Calculated properties

AgAlS2 (silver aluminum sulfide) in Pna21, at 4 GPa; GGA-PBEsol; minimum optical phonon frequency ω_min at the Γ point (imaginary modes negative) 29.25 cm⁻¹; direction-averaged optical dielectric constant 6.199; n∞ (orientational average) 2.490; vs experiment: AgAlS2 (chalcopyrite, I-42d) at ambient pressure: refractive index 2.3